First-principles data

GaInPAs in Pmm2, no. 25 (-1.2% uniaxial strain along [001]) was studied in vdW-DF-C09, where its energy relative to the unstrained cell equals 0.684 meV/atom and its uniaxial stress, positive in tension equals -0.731 GPa.
ordered ScSi₀.₅Ge₀.₅ in Amm2, no. 38 (+2.25% shear strain between [010] and [001]) was studied in PET-OMAD-S (machine-learned potential), where its energy relative to the unstrained cell equals 1.529 meV/atom and its shear stress equals 1.201 GPa.
Within DFT (PBEsol), ordered Sc₀.₇₅In₀.₂₅N in Cmmm, no. 65 (+1.5% biaxial strain in the (001) plane) is found to have an energy relative to the unstrained cell of 6.962 meV/atom and a mean in-plane stress, positive in tension of 6.414 GPa.
Within DFT (r2SCAN), Al2PAs in R3m (+1.5% biaxial strain in the (0001) plane) is found to have an energy relative to the unstrained cell of 5.543 meV/atom and a mean in-plane stress, positive in tension of 2.689 GPa.
CdInAsS in R3m (-1.5% uniaxial strain along [0001]) was studied in MACE-MPA-0 (machine-learned potential), where its energy relative to the unstrained cell equals 1.623 meV/atom and its uniaxial stress, positive in tension equals -1.228 GPa.
Pt2Cu5Ni in I4/mmm (-2% biaxial strain in the (100) plane) was studied in r²SCAN+SOC, where its energy relative to the unstrained cell equals 9.849 meV/atom and its mean in-plane stress, positive in tension equals -6.343 GPa.
Ta₂LiNaS₄ in P3̄m1, no. 164 (-0.5% biaxial strain in the (0001) plane) was studied in DFT (r2SCAN), where its energy relative to the unstrained cell equals 0.622 meV/atom and its mean in-plane stress, positive in tension equals -1.208 GPa.
Within rVV10, Bi₄As₂Se₃ in P3̄m1, no. 164 (-3% uniaxial strain along [1-100], other dimensions held) is found to have an energy relative to the unstrained cell of 8.299 meV/atom and a uniaxial stress, positive in tension of -3.112 GPa.